Calculated properties

Task: estimate the ωB97X-D3(BJ) result for gaseous MoCl2(CO)3 (name: tricarbonyldichloromolybdenum) (remark: a ground state's spin is unsure).
Answer: smallest C-Mo-Cl angle 84 degrees, largest C-Mo-Cl angle 155 degrees and Cl-Mo-Cl angle 121 degrees